DFT results

Calculations on a neutral vacant nitrogen site in Ba3AlN3 in P63/m (N-rich conditions) with r2SCAN meta-GGA yield a ΔE_f of 1.40 eV.
Calculations on a neutral vacant gallium site in GaAlP2 in P-4m2 (Ga-rich conditions) with r2SCAN meta-GGA yield a ΔE_f of 4.90 eV.
Calculations on a neutral vacant vanadium site in Sr3V2O8 (strontium orthovanadate) in R-3m (V-rich conditions) with r2SCAN meta-GGA yield a ΔE_f of 13.31 eV.
With HSE06 hybrid DFT, we obtain for a neutral vacant sulfur site in Mg2CdZn2S5 in I-4m2 (S-rich conditions) a ΔE_f of 3.33 eV.
With r2SCAN meta-GGA, we obtain for a neutral vacant hafnium site in CaHfPt in P4/nmm (Hf-rich conditions) a ΔE_f of 2.65 eV.
With r2SCAN+rVV10, we obtain for a neutral Ag vacancy in AgGaTe2 in I-42d (Ag-rich) a ΔE_f of 0.35 eV.
With r2SCAN meta-GGA, we obtain for a neutral vacant magnesium site in Mg4GeSi in R-3m (Mg-rich conditions) a ΔE_f of 1.67 eV.
Calculations on a neutral vacant tellurium site in Y4SiTe3 in Cmmm (Te-rich conditions) with r2SCAN+rVV10 yield a ΔE_f of 4.11 eV.
Calculations on a neutral vacant oxygen site in TiVO3 in R-3 (O-rich conditions) with r2SCAN meta-GGA yield a ΔE_f of 6.17 eV.
With r2SCAN+rVV10, we obtain for a neutral Bi vacancy in telluronevskite (Bi3TeSe2) in P-3m1 (Bi-rich) a ΔE_f of 1.25 eV.
With r2SCAN+rVV10, we obtain for a neutral vacant nitrogen site in hexagonal antiperovskite Ba3SbN (N-rich conditions) a ΔE_f of 2.84 eV.
Calculations on a neutral Tb vacancy in Tb2Ir2Ge in C2/c (Tb-rich) with r2SCAN meta-GGA yield a ΔE_f of 3.07 eV.
With HSE06 hybrid DFT, we obtain for a neutral vacant sulfur site in MgHgS2 in P-4m2 (S-rich conditions) a ΔE_f of 2.42 eV.
Calculations on a neutral vacant platinum site in Li6Pt2Sn in R-3m (Pt-rich conditions) with r2SCAN meta-GGA yield a ΔE_f of 2.35 eV.
With r2SCAN meta-GGA, we obtain for a neutral vacant nitrogen site in Hf3TaN2 in P63/mmc (N-rich conditions) a ΔE_f of 3.90 eV.
Calculations on a neutral Co vacancy in Heusler Co2FeGe in Fm-3m (Co-rich) with r2SCAN meta-GGA yield a ΔE_f of 0.74 eV.
With r2SCAN meta-GGA, we obtain for a neutral vacant platinum site in TbPt2In in P63/mmc (Pt-rich conditions) a ΔE_f of 1.76 eV.
Calculations on a neutral vacant nitrogen site in ScTi4N5 in Immm (N-rich conditions) with r2SCAN meta-GGA yield a ΔE_f of 3.05 eV.
With r2SCAN+rVV10, we obtain for a neutral vacant tellurium site in CdInSbTe in R3m (Te-rich conditions) a ΔE_f of 2.73 eV.
With r2SCAN meta-GGA, we obtain for a neutral vacant zinc site in Pd3Zn in Pm-3m (Zn-rich conditions) a ΔE_f of 2.49 eV.
Calculations on a neutral Zn vacancy in Ac2Au3Zn in Fmmm (Zn-rich) with r2SCAN meta-GGA yield a ΔE_f of 0.77 eV.
With r2SCAN meta-GGA, we obtain for a neutral vacant oxygen site in Ti9C2O4 in P-3c1 (O-rich conditions) a ΔE_f of 5.47 eV.
Calculations on a neutral vacant silver site in AgScSeS in R3m (Ag-rich conditions) with r2SCAN+rVV10 yield a ΔE_f of 0.59 eV.
Calculations on a neutral vacant bismuth site in YBi4Te7 in P-3m1 (Bi-rich conditions) with r2SCAN+rVV10 yield a ΔE_f of -1.65 eV.
Calculations on a neutral vacant tin site in ilmenite-type calcium stannate (Sn-rich conditions) with r2SCAN meta-GGA yield a ΔE_f of 10.71 eV.
Calculations on a neutral vacant iron site in C14 ZrFe2 (Fe-rich conditions) with r2SCAN meta-GGA yield a ΔE_f of 2.60 eV.
Calculations on a neutral vacant oxygen site in alpha-strontium metasilicate (O-rich conditions) with r2SCAN0 yield a ΔE_f of 5.97 eV.
With r2SCAN meta-GGA, we obtain for a neutral O vacancy in Y2IrO6 in P212121 (O-rich) a ΔE_f of 2.40 eV.
With r2SCAN meta-GGA, we obtain for a neutral vacant indium site in Ti4InN in P63/mmc (In-rich conditions) a ΔE_f of 1.32 eV.
With r2SCAN meta-GGA, we obtain for a neutral vacant oxygen site in Lu2PdO4 in Cmce (O-rich conditions) a ΔE_f of 2.91 eV.
With r2SCAN+D4, we obtain for a neutral vacant selenium site in Bi4GeSe7 in P-3m1 (Se-rich conditions) a ΔE_f of 1.81 eV.
With r2SCAN meta-GGA, we obtain for a neutral vacant oxygen site in Sc3BO6 in Pnma (O-rich conditions) a ΔE_f of 6.87 eV.